Computed values

r2SCAN+U with 0.7 eV on Mn gives manganese(II,III) oxide (space group I4_1/amd, no. 141) (u: Mn 0.7) an O₂ evolution overvoltage of 0.46 V, a ΔG_O* − ΔG_OH* of 1.69 eV and a ΔG_OH* of 1.06 eV.
r2SCAN+rVV10 gives the (001) surface of ZrW2O8 (space group C2) a semilocal IP of 9.02 eV and a semi-local DFT electron affinity (EA) of 7.28 eV.